DFT results

Formula & Space group & Case & Theory & Remark & Result \\
\hline
baddeleyite-type HfO$_{2}$ & - & interstitial Ta atom, charge +3, atom: Ta with 7 O at 2.03 to 2.35 Å and 1 Hf at 2.52 Å, part of the defect & HSE06 ΔSCF on r2SCAN geometries & such values missed their lab check, which had only other elements; the ground state's spin is unsure; the frozen core may make Ta's shifts 10 to 20% too large & Ta 4f XPS chemical shift vs. Ta on the Hf site (q = +1) -2.33 eV \\
2H-MoS$_{2}$ & #194 & F-for-S substitution complexed with a Ta-for-Mo substitution, 2H polytype, at the measured lattice, charge 0, atom: Ta with 1 F at 2.19 Å and 5 S at 2.41 to 2.43 Å, part of the defect & r2SCAN ΔSCF & such values missed their lab check, which had only other elements; the frozen core may make Ta's shifts 10 to 20% too large & Ta 4f XPS chemical shift vs. Ta on the Mo site (q = -1) 0.83 eV; Ta 4f initial-state CLS vs. Ta_Mo (q = -1) 0.85 eV; final-state contribution to the Ta 4f core-level shift relative to Ta on the Mo site in charge state -1 -0.02 eV \\
amorphous HfO$_{2}$ capacitor with TaN(001) electrodes and 4.8 excess O atoms per nm² & - & Ta atom (bonded to 6 N at 1.85 to 2.66 Å; bonded to the added N; 0.3 Å outside the electrode's outer plane) at N on O's site (2.1 Å into the amorphous HfO2 from the electrode's outer plane) in a stack & PBEsol ΔSCF on r2SCAN geometries & atoms' shifts narrowly missed their lab check; one small model of the interface; the stack has a lower, rebuilt form; includes a wider rearrangement of the stack & ΔE$_{B}$(Ta 4f) relative to the same atom in the defect-free system 0.17 eV; initial-state Ta 4f binding energy shift relative to the same atom in the defect-free structure -0.14 eV; contribution of final-state screening to the tantalum 4f XPS shift compared with the same atom without the defect 0.31 eV \\
2H-WSe2 & P63/mmc & Ta on W's site next to interstitial H, 2H polytype, at the measured lattice, charge 0, atom: Ta with 1 H at 1.98 Å, 6 Se at 2.55 to 2.59 Å and 2 W at 3.27 Å, part of the defect & PBEsol ΔSCF on r2SCAN geometries & such values missed their lab check, which had only other elements; the frozen core may make Ta's shifts 10 to 20% too large & Ta 4f XPS chemical shift vs. Ta on the W site (q = -1) 0.64 eV \\